Computed values

| Crystal | Case | Theory | Remark | Result |
|---|---|---|---|---|
| dimerized Ge(100)-(2×1) with one terminal Ge-H bond per dimer atom | etch step (*Ge)2(*GeH)Ge(CH3) + HCl(g) → (*Ge)2GeCl(CH3) + *GeH2 (HCl breaking the Ge-Ge dimer bond), cell area 1.28 nm² | RPBE//r2SCAN+rVV10 | r2SCAN+rVV10 missed its lab check on barriers | forward barrier from the adsorbed state 1.46 eV; ΔE_TS vs. isolated reactants 1.52 eV; reverse barrier 1.24 eV; overall energy barrier (largest rise from any state to a later one) 1.52 eV |
| Si(100)-2×1 surface with one NH2 and one H per dimer and all NH2 groups aligned on one side of the row | reaction N-H* + ZrCp(NMe2)3 → N-Zr(C5H5)(NMe2)2* + HNMe2 (first ligand exchange), cell area 1.18 nm² | HSE06-D3(BJ)//r2SCAN+rVV10 with a ωB97M-V cluster correction | r2SCAN+rVV10 missed its lab check on barriers | forward barrier from the adsorbed state 0.49 eV; ΔE_TS (vs. separated reactants) -0.31 eV; E_a,rev (from adsorbed products) 0.73 eV; overall E_a (max. rise from any state to a later state, incl. desorption) 0.49 eV |
| hydroxylated α-Al2O3(0001), with 15.3 bridging OH per nm² | reaction O-H* + Ga2Cl6 → O-Ga2Cl5* + HCl (first ligand exchange), 1.37 nm² cell | RPBE//r2SCAN+rVV10 | r2SCAN+rVV10 missed its lab check on barriers; a barrierless path may exist; a higher saddle may lie on the way | E_a (relative to the adsorbed state) 1.13 eV; energy of the transition state above the separated reactants 0.67 eV |
| amorphous SiO2 with 4.1 F per nm² | etch step (*O)SiF3 + F(g) → *O• + SiF4(g) (F• breaking the last Si-O back bond, from the Si side; once the site has reacted with 1 HF), at a site where one Si atom starts bonded to F at 1.56, F at 1.56, F at 1.57, O at 1.60 Å, 1.45 nm² cell | r2SCAN+rVV10 | this method missed its lab check on barriers; one patch of a glass that a learned potential made; one site of one small amorphous model; semilocal DFT tends to lower or remove radicals' barriers; the surface is metastable, as it has a lower form | activation energy E_a, referenced to the adsorbed state 0.00 eV; ΔE_TS (relative to the separated reactants) -0.29 eV; E_a,rev (from the adsorbed products) 0.71 eV; overall activation barrier including product desorption (maximum energy increase from any state to a subsequent one) 0.28 eV |